Calculated properties

According to PET-OMAD-S (machine-learned potential), MoAsP in Pmc21 (1 + 1 superlattice) has a shear modulus (Hill average) of 95.41 GPa, a Young's modulus (Hill average) of 239.6 GPa, a Poisson's ratio (Hill average) of 0.256, a longitudinal speed of sound in a polycrystal of 6.354 km/s, a transverse speed of sound in a polycrystal of 3.641 km/s and an elastic Debye temperature of 482.8 K.

According to PET-OMat-S (machine-learned potential), SrNiCuAu in Pm (1 + 1 superlattice) has a shear modulus (Hill average) of 23.90 GPa, a Young's modulus (Hill average) of 63.24 GPa, a Poisson's ratio (Hill average) of 0.323, a longitudinal speed of sound in a polycrystal of 3.394 km/s, a transverse speed of sound in a polycrystal of 1.736 km/s and an elastic Debye temperature of 208.9 K.

At the EAM (force field) level, Ni6CuAu in P2/m, no. 10 (superlattice with a 1 + 1 repeat) shows a shear modulus (Hill average) of 60.82 GPa, a Young's modulus (Hill average) of 160.8 GPa, a Poisson's ratio (Hill average) of 0.322, a longitudinal speed of sound in a polycrystal of 4.637 km/s, a transverse speed of sound in a polycrystal of 2.376 km/s and an elastic Debye temperature of 348.0 K.

At the MACE-MPA-0 (machine-learned potential) level, MgNbFe2 in Fm-3m shows a shear modulus (Hill average) of 74.67 GPa, a Young's modulus (Hill average) of 193.2 GPa, an elastic constant C11 of 233.9 GPa, an elastic constant C12 of 116.9 GPa, an elastic constant C44 of 87.94 GPa and a highest zone-centre vibration of the computed cell of 340.9 cm⁻¹.